- low-density a-InGaZnO4 model with ρ = 4.75 g·cm⁻³, O atom (bonded to 2 In, 1 Ga and 1 Zn; 3.10 Å from the defect) at an O vacancy holding one H (charge +1; as H on metal; the missing O was bonded to 2 Ga and 1 Zn; nearest metals Zn at 2.0 Å, Ga at 2.5 Å, Ga at 3.3 Å, In at 3.6 Å and In at 3.7 Å): LAK on r2SCAN geometries (remark: such values missed their lab check; a learned potential made the glass; includes a lasting rearrangement of the glass; the sign means little, as η is near 1) quadrupole coupling C_Q of ¹⁷O 3.04 MHz